Computed values

When Tl2Ag2ICl3 (space group Fmm2, No. 42) is calculated with HSE06, the calculated Eg is 2.43 eV.
When TmZn3 (space group Pnma, No. 62) is calculated with r2SCAN (remark: 4f levels left out), the calculated Eg is 0.00 eV.